First-principles data

formula  space group  theory  theoretical band gap Eg [eV]
monoclinic Hg2Ge2P3Sb  C2  HSE  0.28